DFT results

compound & case & functional & remark & oxygen–hydrogen bond length [Å] & oxygen–zinc bond length [Å] & surface–adsorbate O–Ti bond length [Å] \\
\hline
hydroxyl-terminated wurtzite ZnO(0001) with bridging OH at a surface density of 5.6 nm⁻² & surface O atom (bonded to H and Zn, and to Ti of the adsorbate; 0.7 Å above the adsorbate-free surface's top heavy atom) beside the adsorbed product of the step O-H* + Ti(OiPr)4 → O-Ti(OiPr)3* + iPrOH, coverage 0.92 × 10¹⁴ cm⁻² & r2SCAN+rVV10 & the slab has an unscreened polarization field; the product may have lower forms & 0.96 & 1.94 & 2.12 \\